Simulation summary

According to r²SCAN, Ni3AuH [Pm-3m] has a shear modulus μ of 76 GPa and a Young's modulus of 201 GPa.

At the r²SCAN level, SnCr₃Ti₃GeSi [#174] shows a shear modulus μ of 80 GPa and a Young's modulus of 195 GPa.